Task: estimate the r2SCAN+rVV10 result for Fr3BP2 [P21/c].
Answer: net spin moment 0.0 μ_B/atom

Task: estimate the r2SCAN+rVV10 result for RbICl2 [P21/c, #14].
Answer: net spin moment 0.0 μ_B/atom

Q: What does rev-vdW-DF2 give for HfTe [P-6m2]?
A: The net spin moment is 0.0 μ_B/atom.

Q: What does r²SCAN give for Li2YCu2Si2 [R-3m, #166]?
A: The net spin moment is 0.0 μ_B/atom.

Q: What does optB86b-vdW give for GeICl4 [P-1, #2]?
A: The net spin moment is 0.0 μ_B/atom.

Task: estimate the r2SCAN+D3 result for 2H-LiNbS2.
Answer: net spin moment 0.0 μ_B/atom

Q: What does r²SCAN give for Zn2Pt3O8 [P63mc, #186]?
A: The net spin moment is 0.0 μ_B/atom.

Q: What does r²SCAN give for Pb2BeO3 [R32, #155]?
A: The net spin moment is 0.0 μ_B/atom.

Task: estimate the r²SCAN result for CsLaS2 [R-3m, #166].
Answer: net spin moment 0.0 μ_B/atom

Task: estimate the r²SCAN result for Sr3Cu2S2F4 [R-3m, #166].
Answer: net spin moment 0.0 μ_B/atom

Q: What does HSE06 give for CaYPS [P4/mmm, #123]?
A: The net spin moment is 0.0 μ_B/atom.

Q: What does r²SCAN give for LiCaFeAs2 [P2/m]?
A: The net spin moment is 0.0 μ_B/atom.

Task: estimate the r²SCAN result for RaPdO2 [Cmcm, #63].
Answer: net spin moment 0.0 μ_B/atom

Q: What does PBEsol give for Li3Pt3H4 [Pmmm]?
A: The net spin moment is 0.0 μ_B/atom.

Task: estimate the r²SCAN result for Re2P [Pnma].
Answer: net spin moment 0.0 μ_B/atom

Q: What does r2SCAN+rVV10 give for NaRuP [P4/nmm, #129]?
A: The net spin moment is 0.0 μ_B/atom.

Task: estimate the r2SCAN+rVV10 result for PbInCl3 [R3c].
Answer: net spin moment 0.0 μ_B/atom

Task: estimate the HSE06 result for WAl2 [Fm-3m, #225].
Answer: net spin moment 0.7 μ_B/atom

Task: estimate the r2SCAN+rVV10 result for CsBiTe4 [P4/nbm, #125].
Answer: net spin moment 0.0 μ_B/atom

Task: estimate the r²SCAN result for SmSbO4 [P21/c, #14] (remark: 4f moments left out).
Answer: net spin moment 0.0 μ_B/atom

Q: What does r²SCAN give for MgCu2Ga [Fm-3m, #225]?
A: The net spin moment is 0.0 μ_B/atom.

Q: What does r2SCAN+rVV10 give for BaBiSb [P21/m, #11]?
A: The net spin moment is 0.0 μ_B/atom.

Q: What does PBEsol give for CaAl2S4 [I-4]?
A: The net spin moment is 0.0 μ_B/atom.

Q: What does r²SCAN give for TcGe [Pm-3m]?
A: The net spin moment is 0.0 μ_B/atom.

Q: What does r2SCAN+rVV10 give for Cs5ScTe8 [I-4]?
A: The net spin moment is 0.0 μ_B/atom.

Task: estimate the LDA result for BaAg2GaAs [I4mm, #107].
Answer: net spin moment 0.0 μ_B/atom

Task: estimate the r2SCAN+rVV10 result for RbAgTe [Pmma, #51].
Answer: net spin moment 0.0 μ_B/atom

Task: estimate the LDA result for V2BeC2 [P63/mmc, #194].
Answer: net spin moment 0.0 μ_B/atom

Task: estimate the r2SCAN+rVV10 result for cubic CsSnCl3.
Answer: net spin moment 0.0 μ_B/atom

Task: estimate the rev-vdW-DF2 result for PbBiO [P21/m].
Answer: net spin moment 0.0 μ_B/atom

Q: What does r2SCAN+rVV10 give for Rb2(NO2)(OH)·H2O [Pm, #6]?
A: The net spin moment is 0.0 μ_B/atom.

Task: estimate the r2SCAN+rVV10 result for GeP4Br4 [F-43m, #216].
Answer: net spin moment 0.0 μ_B/atom